First-principles data

r²SCAN+rVV10 gives the ligand transfer F* + SiHCl(CH3)2 → H* + SiFCl(CH3)2, which hands H to a top Al atom (originally bonded to 2 O and 2 F) on fluorinated α-Al₂O₃(0001) with 10.2×10¹⁴ F/cm² (lateral cell area of 1.37 nm²) (remark: the starting site has a lower form) a length of the new H-Al bond in the product of 1.55 Å.